Computed values

surface step CpIr(cod)* + O* → CpIr(cyclo[CCH2CH2CHCHCH2CH2CH])* + OH* on the Ir(111) surface, cod: 1,5-cyclooctadiene by harmonic transition-state theory on RPBE//rev-vdW-DF2 (remark: an adsorbate's ring lies on the surface, and has nearly left its metal; a lower path, on which other bonds change too, may exist) → log₁₀(k_−1/s⁻¹), reverse step, per site with θ = 1 for each reacting adsorbate, T = 300 °C -4.2
aqueous Ti-O scission with H3PO4 as the etching species (TiF3-OTi(OH)3 cluster for TiO2), 3 added explicit waters, c(etchant) = 1 mol/L, via initial addition of the new group to the metal by r2SCAN-D4/SMD//B3LYP-D4 (remark: this method missed its lab check; includes the metal's uptake of water; the metal may hold too few waters; forms with a further bridge, which can be much lower, were left out) → product-complex free energy at 25 °C, referenced to the free reactants -37.5 kJ/mol
aqueous conversion of [Hf(C5HF6O2)(OH)3(H2O)] (distorted octahedral, singlet, ligand bound by 2 carbonyl O) to [Hf(C5HF6O2)(OH)3(H2O)2] (capped octahedral, singlet, ligand bound by 2 carbonyl O), balanced by liquid water; ligand, in any protonation state: hexafluoroacetylacetonate by PBE0-D3(BJ)/SMD//B3LYP-D4 with no outer waters (remark: not checked against measurements) → change in standard Gibbs free energy at 25 °C 22.1 kJ/mol
the aqueous oxidation of the Si-C bond of Si(OH)F2-CH3 (a cluster model of a low-k organosilicate) by HO2⁻, 3 further explicit waters, etchant at 1 mol/L, multistep oxidation by ωB97M-V/SMD//B3LYP-D4 (remark: this method missed its lab check) → Gibbs energy change ΔG for forming the prereaction complex from the separated reactants at 25 °C -19.3 kJ/mol, G_rel of the 1st TS (forming Si–O bond, 25 °C, zero at separated reactants) 23.0 kJ/mol, Gibbs energy of the addition intermediate at 25 °C measured from the isolated reactants -10.6 kJ/mol, product-complex free energy at 25 °C, referenced to the free reactants -365.5 kJ/mol